First-principles data

1. monoclinic Ca2AlMoO5 (space group Cc): r2SCAN+U density of states effective mass for electrons 0.51 m_0, effective DOS N_c (T = 300 K) 9.1e+18 cm⁻³, separation between the lowest conduction band and the next one of the same spin 1.11 eV, effective hole mass 5.3 m_0, DOS effective mass m*_DOS (holes) 7.6 m_0, effective valence band density of states (300 K) 5.2e+20 cm⁻³
2. tetragonal BiScSe (space group P4/nmm): r2SCAN+rVV10 N(E_F) including spin-orbit coupling 0.48 per eV per atom